Calculated properties

Crystal & Space group & Case & Functional & Remark & Result \\
\hline
tetragonal KNa$_{2}$CuO$_{2}$ & I4mm & (110) surface plane & r2SCAN+rVV10 & - & ionization potential 1.91 eV \\
orthorhombic Ca$_{5}$Ga$_{6}$O$_{14}$ & Cmc2$_{1}$ & - & HSE06 & - & net spin moment 0.00 μB per atom \\
orthorhombic K$_{2}$SnO$_{3}$ & Pnma & - & r²SCAN & no self-trapped carrier was found & energy gain on self-trapping of an excess electron 0.00 eV \\
orthorhombic Rh$_{6}$CuGa$_{5}$ & Cmmm & - & r²SCAN & - & cell volume per atom 13.3 Å3/atom \\
triclinic Ni$_{13}$Pd$_{2}$ & P$\bar{1}$ & copper interstitial defect & r²SCAN & - & relaxation volume of one Cu interstitial 12.6 Å^3; change in total cell magnetisation on addition of one copper atom -0.37 Bohr magnetons \\
beta-CrAsO$_{4}$ & - & - & HSE06 & - & theoretical VBM–CBM gap 4.31 eV \\
rhombohedral Nb$_{7}$Rh & R$\bar{3}$m & - & r²SCAN & - & shear modulus 64 GPa; modulus of elasticity 173 GPa \\
monoclinic Bi$_{11}$NiF$_{36}$ & C2 & - & GGA-PBEsol & - & ρ 8.18 g/cm3; decomposition energy (negative if stable) 49 meV atom⁻¹ \\
SrCd2P2 & P-3m1 & - & HSE06 with spin-orbit coupling where it matters, at 300 K & - & hole density-of-states effective mass (HSE06) 0.51 m0 \\
monoclinic In$_{2}$Te$_{5}$ & C2/m & start: r²SCAN & GW (G0W0 from r2SCAN) & - & theoretical VBM–CBM gap 1.18 eV \\
orthorhombic NaYIrO$_{4}$ & Amm2 & (011) surface plane & r²SCAN & - & E$_{surf}$ 1.12 J m⁻² \\
tetragonal TaSiAs & P4/nmm & - & r²SCAN & - & formation energy from the elements -0.55 eV atom⁻¹ \\
UCl4F & I4/m & - & r2SCAN+rVV10 & - & bulk modulus 16 GPa \\
tetragonal NiHf$_{2}$N$_{2}$ & I4/mmm & - & r²SCAN & - & frequency of the highest optical mode at q = 0 neglecting LO–TO splitting 623 1/cm \\
tetragonal Cs$_{3}$Mo$_{2}$N$_{5}$ & I4$_{1}$ & - & r²SCAN & - & net spin moment 0.00 μB per atom \\
tetragonal CsCu$_{4}$Se$_{3}$ & P4/mmm & (103) surface plane & r²SCAN & - & work function φ 3.76 eV \\
CaGeO$_{3}$ perovskite & Pnma & bromine interstitial defect & the study of a defect (r2SCAN, against HSE06's band edges) & - & defect formation energy (DFE) with E$_{F}$ at the center of the band gap, under defect-favoring growth conditions 8.98 eV; formation energy of the interstitial with the Fermi level at midgap, referenced to the pure element 7.90 eV \\
tetragonal PrPdSb$_{2}$ & P4/nmm & - & r²SCAN & 4f levels left out & theoretical VBM–CBM gap 0.00 eV \\
TbNi3Cu2 & P6/mmm & (10-11) surface, no spin & r²SCAN & - & E$_{surf}$ 1.96 J m⁻² \\
rhombohedral Gd$_{2}$Ni$_{3}$Si & R$\bar{3}$m & - & r2SCAN+rVV10 & the magnetic order is undecided & maximum atomic magnetic moment μ$_{max}$ 7.08 Bohr magnetons; net magnetization 0.00 T; absolute DOS spin polarization at E$_{F}$ 0.00 %; E(lowest non-FM order) − E(FM) -2 meV per magnetic atom \\
tetragonal Ta$_{4}$Nb$_{3}$Pt & P4/mmm & - & r²SCAN & - & shear modulus 78 GPa; modulus of elasticity 209 GPa \\
orthorhombic Sc$_{2}$ZrO & Cmmm & - & r2SCAN+rVV10 & - & ρ 4.69 g/cm3; decomposition energy (negative if stable) 39 meV atom⁻¹; cohesive energy 5.92 eV atom⁻¹; density of states at the Fermi level 0.89 per eV per atom \\
cubic ordered Sn$_{0.0625}$Si$_{0.9375}$F$_{4}$ & P$\bar{4}$3m & - & rev-vdW-DF2 & - & cell volume per atom 16.1 Å3/atom \\
K17Be4As8 & R-3m & no spin & HSE06+D3 & - & ρ 2.37 g/cm3 \\